Calculated properties

[r2SCAN meta-GGA] cubic InRhSc2 (Fm-3m, No. 225), spin-orbit: if heavy: logarithmic moment ω_log of the Eliashberg spectral function at the r2SCAN level, after any spin-orbit correction = 6.2 meV, clean-limit λL (r2SCAN, SOC-corrected where applicable) = 55 nm, clean-limit coherence length (r2SCAN, with any SOC correction) = 146 nm, spread of the SC gap Δ(k) over the FS (r2SCAN, incl. any SOC correction) = 22 %, λ × mean-squared phonon energy = 84.3 meV²